DFT results

transition-state theory on optB88-vdW//r2SCAN+rVV10 (no better than guessing on published processes) gives the initial uptake of tricarbonyl(1,3-cyclohexadiene)ruthenium after the inhibitor 3-hexyne (100 Pa; a layer with a one-molecule gap in each cell wherever it stays) on bare Ru(0001) versus amorphous SiO2 with 4.1 OH per nm² (precursor at 10 Pa) (remark: r2SCAN+rVV10 missed its lab check on sticking probabilities; first steps on ideal surfaces, not a film's selectivity; one patch of a glass that a learned potential made; the limits are for a further step that takes 1 s or no time; the slab has a lower form; this approach missed its lab check on selectivity; uptake on Ru(0001) is rough; uptake on SiO2 may be too low) a lower estimate of log10 of the relative uptake rate, Ru(0001) vs. SiO2, at T = 150 °C of -5.9, a lower estimate of log10 of the relative uptake rate, Ru(0001) vs. SiO2, at T = 250 °C of -5.1, a lower estimate of log10 of the relative uptake rate, Ru(0001) vs. SiO2, at T = 350 °C of -4.6, an upper bound of log_10(r_Ru(0001)/r_SiO2), r = uptake rate, at 150 °C of 2.6, an upper bound of log_10(r_Ru(0001)/r_SiO2), r = uptake rate, at 250 °C of 3.4 and an upper bound of log_10(r_Ru(0001)/r_SiO2), r = uptake rate, at 350 °C of 2.3.